DFT results

According to r²SCAN, for the best-conducting or the mean polarisation, AuSb2 [Pa-3] has an energy of the lowest plasmon for the best-conducting or the mean polarisation of 15.27 eV.

At the r²SCAN, for the best-conducting or the mean polarisation level, SrHg [Pm-3m] shows an energy of the lowest plasmon for the best-conducting or the mean polarisation of 3.96 eV.

According to r²SCAN, for the best-conducting or the mean polarisation, SrMg2Pd2 [I4/mmm] has an energy of the lowest plasmon for the best-conducting or the mean polarisation of 6.58 eV.

At the PBEsol, for the best-conducting or the mean polarisation level, CaY2Te3 [Immm] (wavelength: 633, thickness: 200) shows an energy of the lowest plasmon for the best-conducting or the mean polarisation of 1.57 eV.

At the r²SCAN, for the best-conducting or the mean polarisation level, PdBr2F [Immm] shows an energy of the lowest plasmon for the best-conducting or the mean polarisation of 3.35 eV.

At the r²SCAN, for the best-conducting or the mean polarisation level, Lu3Ni2B2N3 [I4/mmm] shows an energy of the lowest plasmon for the best-conducting or the mean polarisation of 19.14 eV.

At the r²SCAN, for the best-conducting or the mean polarisation level, Ti5Ru6Sb3 [R3m] (wavelength: 633, thickness: 10) shows an energy of the lowest plasmon for the best-conducting or the mean polarisation of 17.31 eV.

At the r²SCAN, for the best-conducting or the mean polarisation level, CuGa [P2_13] (remark: above a zero of ε1 at 0.30 eV that is too damped to count) shows an energy of the lowest plasmon for the best-conducting or the mean polarisation of 14.75 eV.

At the r²SCAN, for the best-conducting or the mean polarisation level, AgIrO3 [Cmcm] shows an energy of the lowest plasmon for the best-conducting or the mean polarisation of 8.81 eV.

At the r²SCAN+rVV10, for the best-conducting or the mean polarisation level, SrNi2Sb2 [I4/mmm] shows an energy of the lowest plasmon for the best-conducting or the mean polarisation of 2.47 eV.

At the r²SCAN, for the best-conducting or the mean polarisation level, CaPd2Ge2 [P4/nmm] shows an energy of the lowest plasmon for the best-conducting or the mean polarisation of 13.09 eV.

At the r²SCAN+rVV10, for the best-conducting or the mean polarisation level, LuHg3 [P6_3/mmc] shows an energy of the lowest plasmon for the best-conducting or the mean polarisation of 11.53 eV.

At the r²SCAN+rVV10, for the best-conducting or the mean polarisation level, NaCu2S2 [P-3m1] shows an energy of the lowest plasmon for the best-conducting or the mean polarisation of 1.83 eV.

According to r²SCAN, for the best-conducting or the mean polarisation, Y3CSb [Pm-3m] (remark: above a zero of ε1 at 0.97 eV that is too damped to count) has an energy of the lowest plasmon for the best-conducting or the mean polarisation of 15.16 eV.

At the r²SCAN+rVV10, for the best-conducting or the mean polarisation level, Mo2In9S4 [P-3m1] (wavelength: 633, thickness: 10) shows an energy of the lowest plasmon for the best-conducting or the mean polarisation of 9.40 eV.

According to r²SCAN, for the best-conducting or the mean polarisation, YAl2 [P6_3/mmc] has an energy of the lowest plasmon for the best-conducting or the mean polarisation of 14.48 eV.

At the PBE, for the best-conducting or the mean polarisation level, Li3Hg [P6_3/mmc] (wavelength: 300, thickness: 10) shows an energy of the lowest plasmon for the best-conducting or the mean polarisation of 6.91 eV.

At the r²SCAN, for the best-conducting or the mean polarisation level, PtGe2 [Fm-3m] (remark: above a zero of ε1 at 1.79 eV that is too damped to count) shows an energy of the lowest plasmon for the best-conducting or the mean polarisation of 19.44 eV.

According to r²SCAN+rVV10, for the best-conducting or the mean polarisation, tetragonal PdBi2 has an energy of the lowest plasmon for the best-conducting or the mean polarisation of 13.81 eV.

At the r²SCAN, for the best-conducting or the mean polarisation level, Li2Mg4Ag2Si3 [Immm] (remark: above a zero of ε1 at 0.36 eV that is too damped to count) shows an energy of the lowest plasmon for the best-conducting or the mean polarisation of 13.27 eV.

At the r²SCAN, for the best-conducting or the mean polarisation level, K2Ba2Pt [R-3m] (wavelength: 633, thickness: 10) shows an energy of the lowest plasmon for the best-conducting or the mean polarisation of 2.79 eV.

According to r²SCAN, for the best-conducting or the mean polarisation, SrCu2Al [R-3m] has an energy of the lowest plasmon for the best-conducting or the mean polarisation of 11.21 eV.

According to r²SCAN, for the best-conducting or the mean polarisation, Lu2Hf2TaAg3 [P4/mmm] (wavelength: 633, thickness: 10) has an energy of the lowest plasmon for the best-conducting or the mean polarisation of 12.88 eV.

According to r²SCAN, for the best-conducting or the mean polarisation, Mg2Pb [Pnma] has an energy of the lowest plasmon for the best-conducting or the mean polarisation of 12.20 eV.